First-principles data

We ran DFT-r2SCAN on a 2D slab of ordered W0.5Mo0.5S1.5Se0.5 (uniaxial strain of +1.6% in the sheet plane, transverse to the shortest primitive vector) and found that its reciprocal of the direction-averaged inverse hole effective mass is 2.301 mₑ, its E_strain is 2.926 meV/atom and its σ2D (uniaxial, tensile positive) is 2.020 N/m.
When KBiGe2O6 [No. 121] is calculated with DFT-r2SCAN (remark: doubtful), the reciprocal of the direction-averaged inverse hole effective mass is 1.327 mₑ.
When ordered Sn1.5Ge0.5SiN4 [No. 6] (under uniaxial strain of +1% in the [001] direction) is calculated with PBEsol+D3 (remark: doubtful), the reciprocal of the direction-averaged inverse hole effective mass is 2.096 mₑ.
We ran DFT-PBEsol on SrTiO3 [No. 160] (remark: doubtful) and found that its reciprocal of the direction-averaged inverse hole effective mass is 1.121 mₑ.
When SnPt2S6 [No. 162] ((0001) biaxial strain, ε = -2%) is calculated with rev-vdW-DF2 (remark: doubtful), the reciprocal of the direction-averaged inverse hole effective mass is 0.966 mₑ.
We ran PBE+U on Cu2ScAlO4 [C2/m] (remark: doubtful) and found that its reciprocal of the direction-averaged inverse hole effective mass is 3.863 mₑ.
We ran DFT (LDA) on monoclinic ZrO2 [No. 14] (+2% [001] uniaxial strain, lateral dimensions fixed) (remark: doubtful) and found that its reciprocal of the direction-averaged inverse hole effective mass is 2.721 mₑ.
In the lab, SiC (phase not stated) shows a hole mass of 1 m_e (mean value). We ran DFT-PBE on 2H-SiC and found that its reciprocal of the direction-averaged inverse hole effective mass is 0.723 mₑ.
We ran PBE+D3(BJ) on InPS2Te2 [No. 5] (remark: doubtful: the gap is so narrow that the bands may be inverted) and found that its reciprocal of the direction-averaged inverse hole effective mass is 0.626 mₑ.
We ran RPBE on SrCaTiSnO6 [No. 25] (remark: doubtful) and found that its reciprocal of the direction-averaged inverse hole effective mass is 1.488 mₑ.
We ran DFT-PBEsol on ordered Zn0.5Cd0.5SO4 [No. 38] (remark: doubtful) and found that its reciprocal of the direction-averaged inverse hole effective mass is 3.402 mₑ.
When ordered W0.5Mo0.5S2 [No. 187] is calculated with DFT (LDA), the reciprocal of the direction-averaged inverse hole effective mass is 0.685 mₑ.
We ran DFT-PBEsol on HfSnS3Se [No. 156] (+2.4% [1-100] uniaxial strain, lateral dimensions fixed) and found that its reciprocal of the direction-averaged inverse hole effective mass is 0.305 mₑ.
As measured, CuInS2 (roquesite, I-42d) has a hole mass of 1.3 m_e (Hall effect). We ran DFT-PBEsol on CuInS2 [No. 194] (remark: doubtful) and found that its reciprocal of the direction-averaged inverse hole effective mass is 0.723 mₑ.
We ran WC on a 2D slab of TiBr2 (keeping the ZrBr2 lattice) (remark: doubtful: the gap is so narrow that the bands may be inverted) and found that its reciprocal of the direction-averaged inverse hole effective mass is 2.712 mₑ.
In the lab, AlSb (F-43m) shows a hole mass of 0.4 m_e (mean value). When wurtzite AlSb is calculated with DFT-PBE, the reciprocal of the direction-averaged inverse hole effective mass is 0.199 mₑ.